First-principles data

Formula & Case & Theory & Remark & Minimum principal value of the onsite force-constant tensor Φ$_{ii}$ of the iron atom [eV/Å²] & on-site force constant of Fe along the intermediate principal axis [eV/Å²] & on-site force constant of Fe along the stiffest direction [eV/Å²] \\
\hline
hexagonal InN & point defect $\mathrm{Fe_{i}}$, charge +2, 4 unpaired electrons & PBEsol & the host's gap nearly or wholly closes in this functional & 8.1 & 14.9 & 14.9 \\